First-principles data

crystal & symmetry & theory & result \\
\hline
aluminum nitride Al2N & #6 & r2SCAN & cell volume per atom 13 Å³/atom \\
magnesium indium zirconium nitride MgInZrN3 & #156 & r2SCAN & heat of formation -1.0 eV/atom \\
MnV4O5 & P63/mmc & r2SCAN+U & density 5.51 g cm⁻³; ΔE vs. competing phases 81 meV per atom \\
thallium ruthenium oxide TlRuO4 & #14 & r2SCAN & site magnetic moment (max.) 1.36 μ_B; magnetisation μ0M 0.00 T; ferromagnetic stabilization energy relative to the lowest competing magnetic order -126 meV per magnetic atom \\